Calculated properties

When ordered Ta0.75Nb0.25C (space group I4/mmm) (-0.75% [100] uniaxial strain) is calculated with PBEsol, the theoretical band gap is 0.00 eV.